Hf4ZrTiSi2O16 [P-4m2, #115] | PET-OMat-S (machine-learned potential) | Voigt–Reuss–Hill shear modulus 33.65 GPa | VRH-averaged elastic modulus E 95.48 GPa | elastic stiffness coefficient c11 346.9 GPa | elastic stiffness coefficient c12 95.77 GPa | elastic stiffness coefficient c13 136.8 GPa | elastic stiffness coefficient c33 332.3 GPa
CoZnO2 [Cm, #8], -2% biaxial strain in the (001) plane | BLYP | total magnetic moment per atom 0.75 μB per atom
MgCr4O8 [F-43m], spins ferromagnetic | revPBE | total magnetic moment per atom 0.77 μB per atom
CdV2O6 [C2/m] | PBE0 | computed band gap 4.79 eV
Hf6ZrTaN8 [Fmm2], +2% biaxial strain in the (100) plane | PBEsol | average volume per atom 11.6 A^3/atom
In3GaN3As [Amm2, #38], +4.5% shear strain between [001] and [100] | GFN1-xTB (tight binding) | energy relative to the unstrained structure 2.389 meV per atom | shear stress 0.983 GPa
Ti2Cd [I4/mmm, #139], at 1.5 GPa | PBEsol (remark: doubtful: the average over energy may be far from the value at the Fermi level itself, and can even change the other way) | DOS near E_F (about ±0.2 eV) 0.639 states/eV per atom
Fe2Co3Ni3 [P-4m2, #115] | PBEsol | unit cell dimension a 3.504 Å | c-axis lattice parameter 6.883 Å | crystal density 9.126 g/cm3 | mean nearest-neighbour (NN) spacing 2.449 Å | minimum distance from Co to its nearest neighbors 2.448 Å | longest Co–neighbour distance in the first coordination sphere 2.478 Å
Ba2ZrTiO6 [P4/mmm, #123] | PBE0 | computed min. direct gap 4.634 eV
ordered Sc0.75Al0.25N [Pm, #6] | HSE06 | computed min. direct gap 2.833 eV
ZrWN2 [P4/mmm], at 4.5 GPa | PET-OMat-S (machine-learned potential) | average volume per atom 11.0 A^3/atom
Ba3VO4F [I4/mcm, #140] | PBE+U | maximum spin magnetic moment on a single atom 1.820 μ_B
ZnCdMg4O6 [Cm, #8] | PBE | ΔH_f -1.85 eV per atom
LuNaSSe [I41md, #109], +1.5% uniaxial strain along [110], other dimensions held | PBE0+D3(BJ)-ATM | computed band gap 3.60 eV
gamma-tin nitride, at 6 GPa | PET-MAD-S 1.6 (machine-learned potential) | average volume per atom 12.8 A^3/atom
InGa2Al2As5 [Cm] | r²SCAN+D3(BJ) | hole effective mass (harmonic mean over directions) 0.184 m0
WC-type molybdenum mononitride [P-6m2, #187], -2% biaxial strain in the (10-10) plane | PBE | DOS near E_F (about ±0.2 eV) 0.537 states/eV per atom | Fermi-surface average of v_F 6.264 10⁵ m/s | energy relative to the unstrained structure 20.09 meV per atom | mean in-plane normal stress in the tension-positive convention -16.08 GPa
CrMoN2 [P-3m1], P-3m1 order with 62% unlike pairs | PBE (remark: doubtful: it includes the strain energy of another functional's geometry) | ΔH_f -0.61 eV per atom
Fe5Ni3Pt2 [R-3m, #166] | r²SCAN | total magnetic moment per atom 1.87 μB per atom
PbCdTe2 [P-4m2, #115] | PBEsol (remark: without LO-TO splitting) | highest Γ-point phonon frequency 133 cm^-1
Nb3MoS8 [R3m, #160] | PBE+D3(BJ) | ΔH_f -1.14 eV per atom
SnHgS2 [P-4m2, #115] | LDA | ΔH_f -0.16 eV per atom
TaAlN2 [P-3m1] | SevenNet-l3i5 (machine-learned potential) | lowest q = 0 optical phonon frequency ν_opt (minus sign if imaginary) 117.0 cm^-1
cubic CsO4Cl, +1% uniaxial strain along [110] | HSE06@PBE | computed band gap 7.20 eV